Simulation summary

| Compound | System | Theory | Carbon-zirconium distance in the transition-state geometry, for the bond that forms [Å] | Silicon-fluorine distance in the transition-state geometry, for the bond that forms [Å] | Si-C separation at the saddle point (bond broken in the reaction) [Å] | F-Zr separation at the saddle point (bond broken in the reaction) [Å] | Lower bound for the TS imaginary mode (magnitude) [1/cm] |
|---|---|---|---|---|---|---|---|
| (-111) surface of β-ZrF4 | ligand transfer F* + Si(CH3)4 → CH3* + SiF(CH3)3, which hands CH3 to a top Zr atom (originally bonded to 6 F), periodic surface cell, 1.80 nm² in area | r2SCAN+rVV10 | 2.36 | 1.96 | 2.34 | 2.06 | 217 |